Nb<sub>4</sub>Ga<sub>2</sub>BC in P-31m, No. 162 by r2SCAN meta-GGA => ΔH<sub>f</sub> -0.60 eV atom⁻¹
Ca2MgAsSb in Cmc21 by MS0 (remark: doubtful: it includes the strain energy of another functional's geometry) => ΔH<sub>f</sub> -1.02 eV atom⁻¹
HgZnS2 in I-42d by PET-OMAD-S (machine-learned potential) => ΔH<sub>f</sub> -0.50 eV atom⁻¹
ordered MnAsSe<sub>2.5</sub>S<sub>1.5</sub> in P1, No. 1 by DFT-LDA (remark: doubtful: it includes the strain energy of another functional's geometry) => ΔH<sub>f</sub> -0.30 eV atom⁻¹
TiRh5Ga4 in P4/mmm by HSE06 hybrid DFT (remark: doubtful: it includes the strain energy of another functional's geometry) => ΔH<sub>f</sub> -0.95 eV atom⁻¹
ordered PtS<sub>1.25</sub>Te<sub>0.75</sub> in Pm, No. 6 by DFT-LDA (remark: doubtful: it includes the strain energy of another functional's geometry) => ΔH<sub>f</sub> -0.44 eV atom⁻¹
ordered Ta<sub>0.75</sub>Nb<sub>0.25</sub>Co<sub>2</sub>Ga in Pm-3m, No. 221 by DFT (PBEsol) => ΔH<sub>f</sub> -0.38 eV atom⁻¹
CuSiF<sub>6</sub> in P-1, No. 2 by WC (remark: doubtful: it includes the strain energy of another functional's geometry) => ΔH<sub>f</sub> -2.45 eV atom⁻¹